Computed values

formula	symmetry	system	method	heat of formation [eV atom⁻¹]	experimental value
AlGaPBr	-	2D form	PBEsol	-0.41	-
Sr₅Sb₂PO₁₂	P-1	-	SevenNet-0 (machine-learned potential)	-2.22	-
WSiC₂	R3m	-	PET-MAD-S 1.6 (machine-learned potential)	0.21	-
TaWS4	P-6m2	-	vdW-DF-C09	-1.17	-
Al₃In	I4/mmm	-	PBEsol	0.13	-
Sn₆SiGe₃	Pm	-	r²SCAN	0.07	-
TaS₂	R-3m	-	PBE+D3(BJ)	-1.15	TaS2 (phase not stated): formation enthalpy -354 kJ/mol (298.15 K)
BN	Fmm2	2D form, thickness 1 layer	rev-vdW-DF2	-1.30	-
Al₂NP	R3m	-	LDA	-0.89	-
wurtzite ZnSe	P6₃mc	-	PBEsol	-0.66	ZnSe (F-43m): formation enthalpy -159.1 kJ/mol (298 K)
CoNiGe₂	Pmn2₁	-	PBE	-0.27	-
Pd4Te7S	R3	-	PET-OMat-S (machine-learned potential)	-0.28	-